HfW2Se4Te2 in P3m1, trigonal / r²SCAN+rVV10 / formation energy: -0.5 eV atom⁻¹